{"compound": "SiGe(010) slab", "space_group": "No. 25", "system": "13.9 Å thick hydrogen-passivated film", "method": "HSE06@PBE", "calculated smallest direct gap [eV]": 1.618}
{"compound": "Nb2W2S5Se3", "space_group": "P3m1", "system": "P substituting for S (site 1 of 5), 1 in 15", "method": "r2SCAN", "remark": "doubtful: it includes the strain energy of another functional's geometry", "substitution energy [eV]": 1.99}
{"compound": "SiGeO4", "space_group": "P21/c", "method": "PBEsol0", "calculated band gap [eV]": 4.31}
{"compound": "GeSi2N4", "space_group": "Pm", "system": "neutral Ge vacancy (site 2 of 2), 28-atom cell", "method": "PBEsol", "calculated widest gap near the Fermi level [eV]": 3.099, "calculated gap between filled and empty levels [eV]": 0.000}
{"compound": "Al2TeSe", "system": "Sb at the Se position in a sheet, 1 in every 9 substituted", "method": "PBE0@PBE", "remark": "doubtful", "calculated widest gap near the Fermi level [eV]": 1.488}
{"compound": "Cu3BrI2", "space_group": "Imm2", "system": "(100) surface, 6.3 Å film", "method": "PW91", "electron affinity [eV]": 2.92}
{"compound": "GaAlN2(11-20) slab", "space_group": "No. 156", "system": "7.9 Å thick layer", "method": "LDA", "electron affinity [eV]": 3.97}
{"compound": "monoclinic NaOH", "space_group": "P21/m", "system": "(010) surface, 6.7 Å film", "method": "r2SCAN+D4", "electron affinity [eV]": 1.11}
{"compound": "L10 PdAu", "method": "PBEsol", "remark": "doubtful", "density of states within about 0.4 eV of the Fermi level [states/eV per atom]": 0.755}
{"compound": "PbSiC2(11-20) slab", "space_group": "No. 156", "system": "6.8 Å thick layer", "method": "LDA", "electron affinity [eV]": 4.89}
{"compound": "Mg2InAl3O8", "space_group": "Cm", "system": "neutral O vacancy (site 7 of 8), 56-atom cell, from the pure elements", "method": "PBE", "defect formation energy [eV]": 6.14}
{"compound": "Al2SbAs", "space_group": "No. 99", "system": "atomically thin sheet, 1 ML", "method": "LDA", "remark": "doubtful", "electron affinity [eV]": 4.82}
{"compound": "NbTaSi2", "space_group": "No. 25", "system": "As at the Si position (next to 2 Nb, 6 Si and 4 Ta), x_As = 6.25%", "method": "PBEsol", "lattice constant a [Å]": 3.229, "lattice constant b [Å]": 3.943, "lattice constant c [Å]": 4.935, "mean distance from the doped site to its 12 nearest neighbours [Å]": 2.884, "change in volume per atom [%]": 0.477}
{"compound": "CuPt-type InGaP2(11-20) slab", "system": "6.1 Å thick layer", "method": "HSE06@PBE", "electron affinity [eV]": 4.50}
{"compound": "SnSeS(110) slab", "space_group": "No. 74", "system": "13.3 Å thick layer", "method": "PBE", "ionization potential [eV]": 5.78}
{"compound": "yttrium nickelate", "space_group": "No. 62", "system": "neutral vacancy on the O sublattice (4-fold site), 40-atom supercell, referenced to the pure elements", "method": "PBE", "defect formation energy [eV]": 2.37}